hybrid DFT (HSE06) gives SrCaMg30O32 (space group P4/mmm) a calculated E_gap with SO coupling of 6.17 eV.
DFT (r2SCAN) gives Mn3Pd2Au4 (space group P-1) a calculated E_gap with SO coupling of 0.00 eV.
DFT (r2SCAN) predicts that monoclinic La₂W₂C₃ (space group P2₁/c) has a calculated E_gap with SO coupling of 0.00 eV.
DFT (r2SCAN) predicts that tetragonal Hf₂IrN₂ (space group I4/mmm) has a calculated E_gap with SO coupling of 0.00 eV.
DFT (r2SCAN) gives tetragonal LaPt₄In₆ (space group I4̄2m) a calculated E_gap with SO coupling of 0.00 eV.
r2SCAN+rVV10 gives orthorhombic FrZnAmSe₃ (space group Cmcm) a calculated E_gap with SO coupling of 0.00 eV.
DFT (r2SCAN) predicts that orthorhombic TbOsB₄ (space group Pbam) (remark: 4f levels left out) has a calculated E_gap with SO coupling of 0.00 eV.
DFT (r2SCAN) predicts that tetragonal ordered IrGa₀.₇₅Al₀.₂₅ (space group P4/mmm) has a calculated E_gap with SO coupling of 0.00 eV.
hybrid DFT (HSE06) predicts that monoclinic Co₂PtNb₄Se₁₂ (space group C2/m) has a calculated E_gap with SO coupling of 0.00 eV.
hybrid DFT (HSE06) predicts that trigonal Ba₂HgCdPb₂ (space group P3m1) has a calculated E_gap with SO coupling of 0.00 eV.
DFT (r2SCAN) gives rhombohedral SrPtGe₂ (space group R3̄m) a calculated E_gap with SO coupling of 0.00 eV.
hybrid DFT (HSE06) gives Ag2InSnSe4 (space group Pmn21) a calculated E_gap with SO coupling of 0.00 eV.